{"formula": "trigonal CdHg5Mg3S12Zn3", "sg": "P31m, no. 157", "xc": "DFT-LDA", "remark": "doubtful: it includes the strain energy of another functional's geometry", "E_mix (ref. MgCd2ZnS4 and MgHg2ZnS4, both P3m1) [meV atom⁻¹]": -0.192}